{"compound": "wurtzite GaN", "system": "lithium dopant on a gallium site adjacent to a lithium interstitial defect (Li(Ga)–Li(i)), charge +1, spin 1, about Cs symmetry, nucleus: Ga with 4 N at 1.92 to 1.94 Å, 1.94 Å from the atom with the most spin, mean of 2 alike", "method": "hybrid DFT (HSE06)", "remark": "the isotropic part lacks core polarization", "gallium-69 hyperfine parameter along the principal axis of weakest coupling [MHz]": -51.0, "gallium-69 hyperfine parameter along the principal axis of second-strongest coupling [MHz]": -52.9, "largest-magnitude principal value of the ⁶⁹Ga hyperfine tensor [MHz]": -53.3}